First-principles data

| crystal | system | theory | remark | log10 of the backward rate constant in s⁻¹ (300 °C, per site at unit coverages) |
|---|---|---|---|---|
| MoO2I2(a) → MoO2I(a) + I(a) on the Mo(110) surface with a preadsorbed oxygen density of 10.7 atoms/nm² | cell cross-section 1.12 nm^2 | harmonic transition-state theory on RPBE//rev-vdW-DF2 | the layer rearranges into a higher form than its reference, and a lower one may exist; the layer has a lower arrangement that the search missed; the barrier may be far too high, as the path may not begin at the reactant's lowest pose; no saddle was found on the path | 5.1 |